Computed values

r2SCAN molecular dynamics gives the recoil ejection of Ti from the surface of TiN(100), initially bare, with N swapped for 2 O at 8.4 nm⁻² (kick along the outward normal to the Ti atom, which has 4 Ti-O bonds to the surface and lies 0.61 Å below the highest atom, 0.71 nm² cell at 0 K, one trajectory after a recoil of 15.6 eV) an instantaneous E<sub>k</sub> of Ti in the surface-normal direction at 64.12 fs of 2.83 eV, an instantaneous E<sub>k</sub> of Ti in the surface-normal direction at 80.74 fs of 2.02 eV, an instantaneous E<sub>k</sub> of Ti in the surface-normal direction at 97.58 fs of 1.62 eV, an instantaneous E<sub>k</sub> of Ti in the surface-normal direction at 120.04 fs of 1.24 eV, an instantaneous E<sub>k</sub> of Ti in the surface-normal direction at 142.49 fs of 1.04 eV and an instantaneous E<sub>k</sub> of Ti in the surface-normal direction at 167.75 fs of 0.89 eV.